Q: What does hybrid DFT (HSE06) give for Sb substituting for Co in fluorite-type cobalt disilicide (substitution level 1/8)?
A: The ΔE<sub>sub</sub> is 3.74 eV.

Task: estimate the PET-OMAD-S+D3(BJ) (machine-learned potential) result for Ca substituting for Ba in Ba<sub>2</sub>SrS<sub>3</sub> (space group P-3m1, #164) (substitution level 1/18).
Answer: ΔE<sub>sub</sub> 0.09 eV

Q: What does DFT (r2SCAN) give for Ga substituting for Co in NbCoCuIn (space group F-43m) (1 in 8) (remark: doubtful)?
A: The ΔE<sub>sub</sub> is 1.07 eV.

Q: What does MACE-MPA-0 (machine-learned potential) give for Si substituting for Al in ZnCrAlS<sub>4</sub> (space group Imma, #74) (substitution level 1/4)?
A: The ΔE<sub>sub</sub> is 1.82 eV.

Task: estimate the PET-OMat-S (machine-learned potential) result for Zr substituting for Fe (next to 4 Fe and 4 Si) in triiron silicide (Fe<sub>3</sub>Si) (space group Fm-3m, #225) (substitution level 1/24).
Answer: ΔE<sub>sub</sub> 1.51 eV

Task: estimate the MACE-MPA-0 (machine-learned potential) result for Cu substituting for Zn (site 1 of 3) in Mg<sub>2</sub>Zn<sub>3</sub>Se<sub>2</sub>Te<sub>3</sub> (space group Cm, #8) (substitution level 1/9).
Answer: ΔE<sub>sub</sub> 0.97 eV

Task: estimate the PET-OMAD-S (machine-learned potential) result for I substituting for Te (site 1 of 2) in NbMo<sub>3</sub>Se<sub>6</sub>Te<sub>2</sub> (space group P3m1, #156) (substitution level 1/8) (remark: doubtful: it includes the strain energy of another functional's geometry).
Answer: ΔE<sub>sub</sub> 0.62 eV

Task: estimate the DFT (PBEsol) result for Zn substituting for Cu (next to 3 Ag and 9 Cu) in Ag<sub>3</sub>Cu<sub>2</sub> (space group R-3m, #166) (substitution level 1/16) (remark: doubtful).
Answer: ΔE<sub>sub</sub> -0.41 eV

Q: What does DFT (r2SCAN) give for Fe substituting for Cu in Mg<sub>2</sub>NiCu (space group Fm-3m, #225) (substitution level 1/8)?
A: The ΔE<sub>sub</sub> is 1.13 eV.

Task: estimate the r²SCAN+rVV10 result for Cr substituting for Nb in L12 NbRu<sub>3</sub> (space group Pm-3m, #221) (substitution level 1/8) (remark: doubtful).
Answer: ΔE<sub>sub</sub> 1.39 eV

Q: What does LAK give for In substituting for Mg in MgRh<sub>2</sub> (space group Fd-3m, #227) (substitution level 1/8) (remark: doubtful: it includes the strain energy of another functional's geometry)?
A: The ΔE<sub>sub</sub> is 0.24 eV.

Q: What does SevenNet-0 (machine-learned potential) give for Cd substituting for Mg in CaMgIn (space group I4/mmm, #139) (substitution level 1/10)?
A: The ΔE<sub>sub</sub> is -0.19 eV.

Task: estimate the hybrid DFT (HSE06) result for Cr substituting for Si in TiSi2 (space group P3212) (1 in 18).
Answer: ΔE<sub>sub</sub> 3.06 eV

Task: estimate the DFT (PBEsol) result for B substituting for S in Zr2PdS4 (space group I41/amd) (1 in 16).
Answer: ΔE<sub>sub</sub> 4.39 eV

Task: estimate the hybrid DFT (HSE06) result for Sc substituting for Ca (10-fold site) in Ca<sub>5</sub>Pt<sub>2</sub> (space group P-1, #2) (substitution level 1/20) (remark: doubtful: it includes the strain energy of another functional's geometry).
Answer: ΔE<sub>sub</sub> 0.17 eV

Q: What does vdW-DF-C09 give for P substituting for Te in KMgTlSiTe4 (space group I222) (1 in 16) (remark: doubtful: it includes the strain energy of another functional's geometry)?
A: The ΔE<sub>sub</sub> is 1.78 eV.

Q: What does r²SCAN+D3(BJ) give for Cl substituting for S (site 4 of 6) in Sn<sub>2</sub>S<sub>3</sub>Se (space group P3m1, #156) (substitution level 1/18) (remark: doubtful)?
A: The ΔE<sub>sub</sub> is -0.10 eV.

Task: estimate the DFT (r2SCAN) result for Na substituting for Zr in zirconium disilicide (ZrSi<sub>2</sub>) (space group C2/c, #15) (substitution level 1/10).
Answer: ΔE<sub>sub</sub> 3.53 eV

Task: estimate the r²SCAN+D4 result for Sb substituting for Bi in cubic potassium bismuthide (space group Fm-3m, #225) (substitution level 1/8).
Answer: ΔE<sub>sub</sub> -0.16 eV

Q: What does hybrid DFT (HSE06) give for Sn substituting for Zr (next to 3 C) in Zr<sub>3</sub>AlCN (space group P-3m1, #164) (substitution level 1/18)?
A: The ΔE<sub>sub</sub> is 3.75 eV.

Task: estimate the mBEEF result for Pb substituting for Ag in Ag<sub>2</sub>HgSnS<sub>2</sub>Te<sub>2</sub> (space group Fmm2, #42) (substitution level 1/8) (remark: doubtful: it includes the strain energy of another functional's geometry).
Answer: ΔE<sub>sub</sub> 0.44 eV

Q: What does DFT-LDA give for Ta substituting for vanadium (site 2 of 3) in Ba<sub>5</sub>V<sub>5</sub>O<sub>14</sub> (space group P-3m1, #164) (substitution level 1/5) (remark: doubtful: it includes the strain energy of another functional's geometry)?
A: The ΔE<sub>sub</sub> is -0.02 eV.

Task: estimate the r²SCAN+rVV10 result for Sc substituting for Te in alpha-TeO2 (space group P41212) (1 in 16) (remark: doubtful: it includes the strain energy of another functional's geometry).
Answer: ΔE<sub>sub</sub> -4.99 eV

Q: What does SCAN give for Cd substituting for Al in LaYPd<sub>4</sub>Al<sub>2</sub> (space group P-6m2, #187) (substitution level 1/8) (remark: doubtful: it includes the strain energy of another functional's geometry)?
A: The ΔE<sub>sub</sub> is 1.18 eV.

Task: estimate the DFT (r2SCAN) result for Bi substituting for Sb in La<sub>3</sub>Co<sub>3</sub>Sb (space group P6<sub>3</sub>/m, #176) (substitution level 1/4) (remark: doubtful: the cells may differ in a second way, such as a distortion that only some of them made, so their differences needn't come from the stated change).
Answer: ΔE<sub>sub</sub> 0.16 eV

Q: What does optB88-vdW give for Ag substituting for Si in chalcopyrite cadmium silicon arsenide (substitution level 1/8) (remark: doubtful: it includes the strain energy of another functional's geometry)?
A: The ΔE<sub>sub</sub> is 2.21 eV.

Task: estimate the DFT (r2SCAN) result for Sb substituting for Sn in Pb<sub>3</sub>SnSe<sub>2</sub>Te<sub>2</sub> (space group P4mm, #99) (substitution level 1/4) (remark: doubtful: it includes the strain energy of another functional's geometry).
Answer: ΔE<sub>sub</sub> 0.98 eV

Q: What does DFT (PBEsol) give for Sr substituting for Zr in Co<sub>2</sub>ZrSi<sub>2</sub> (space group I4/mmm, #139) (substitution level 1/5)?
A: The ΔE<sub>sub</sub> is 2.23 eV.

Task: estimate the TPSS result for W substituting for Ta in TaRhAl2 (space group P4/mmm) (1 in 8) (remark: doubtful: it includes the strain energy of another functional's geometry).
Answer: ΔE<sub>sub</sub> 0.85 eV

Task: estimate the MACE-MPA-0 (machine-learned potential) result for B substituting for N in marcasite-type ruthenium dinitride (substitution level 1/16).
Answer: ΔE<sub>sub</sub> -0.48 eV

Q: What does DFT (r2SCAN) give for Sb substituting for Se (next to 6 Pb) in Pb<sub>3</sub>Sn<sub>2</sub>S<sub>3</sub>Se<sub>2</sub> (space group Cm, #8) (substitution level 1/6)?
A: The ΔE<sub>sub</sub> is 1.88 eV.

Task: estimate the PET-OMAD-S (machine-learned potential) result for Ga substituting for Ge (site 1 of 8) in TaNb<sub>2</sub>MoGe<sub>8</sub> (space group Pm, #6) (substitution level 1/16).
Answer: ΔE<sub>sub</sub> 0.43 eV